rev-vdW-DF2 predicts that Co(CH3COCHCOCH3)3 adsorbed on the (0001) face of cobalt (acac: acetylacetonate) has a shortest bond between an Co atom of the adsorbate and an Co atom of the surface of 2.41 Å, a shortest adsorbate-to-substrate O–Co bond distance of 1.99 Å, a shortest adsorbate-to-substrate C–Co bond distance of 2.00 Å, a length of the longest C-C bond within the adsorbed species of 1.51 Å, a longest Co-O bond length in the adsorbate of 2.16 Å and a longest C-O bond length in the adsorbate of 1.37 Å.